First-principles data

Within MS2, trigonal SnHfTi2O8 (space group P3m1) (remark: doubtful: it includes the strain energy of another functional's geometry) is found to have an excess enthalpy over a mechanical mixture of P3m1 SnHf3O8 and P3m1 SnTi3O8 of -0.191 meV/atom.